Q: What does r2SCAN on r2SCAN+rVV10 geometries give for a free-standing (111) slab of polar orthorhombic (Pca21) Hf0.5Zr0.5O2 with 6 cation layers (polar axis c, Hf and Zr in alternate planes, 1×2 cell, with 2 × (OH⁻ added on the positive face and H⁺ added on the negative face), doped with 1 Si for Hf per 91 Å² cell, dopants in the outermost cation layer at the polarization's negative face) (remark: not checked against measurements; sensitive to the arrangement of H)?
A: The doping-induced change in the vacuum level difference (positive polar surface minus negative polar surface) is -0.31 eV.

Q: What does DFT-HSE06 give for a Ca substitutional on Ga paired with a Mn substitutional on Ga in GaN (charge 0, spin 3/2, about Cs symmetry)?
A: The sum of Ca atomic spin populations is 0.00 electrons, the sum of Ga atomic spin populations is 0.10 electrons, the sum of Mn atomic spin populations is 3.03 electrons and the sum of N atomic spin populations is -0.13 electrons.

Task: estimate the DFT-PBEsol result for the band of the Si-O stretch of OH bonded to Hf and Si (one mode per cell) at the reacting site after the step O-SiMe3* + HfCl4 → O-HfCl3* + SiMe3Cl (earlier: SiMe3(NMe2) binds at O-H and loses NMe2 as HNMe2) on (101) surface of α-cristobalite SiO2 with 4.9 Q³ silanols/nm² (1.6 nm² cell) (remark: the product may have lower forms).
Answer: mean length of the bonds involved in the stretch 1.685 Å

Q: What does r2SCAN ΔSCF on r2SCAN+rVV10 geometries give for a surface Cu atom (bonded to 9 Cu, and to C and Ni of the adsorbate; 0.1 Å above the adsorbate-free surface's top heavy atom; one of 3 alike) beside intact adsorbed Ni(CO)4 on bare Cu(111) slab (coverage 1.14 per nm²) (remark: its lab check passed, but had no case like this)?
A: The Cu 2p3/2 BE (vs. EF, one-point calibration to experiment) is 933.33 eV, the ΔEB(Cu 2p3/2) relative to the substrate line is 0.53 eV, the initial-state part of BE(Cu 2p3/2) − BE(substrate Cu 2p3/2) is 0.74 eV and the relaxation contribution to the Cu 2p3/2 chemical shift with respect to the substrate peak is -0.21 eV.